Computed values

| crystal | symmetry | theory | E_f [eV/atom] | experiment |
|---|---|---|---|---|
| CuMoO4 | Cmcm, No. 63 | DFT-PBEsol | -1.4 | CuMoO4 (P-1): formation enthalpy = -225 kcal/mol (298 K) |
| SrY2F8 | C2/m, No. 12 | DFT-PBEsol | -4.1 | - |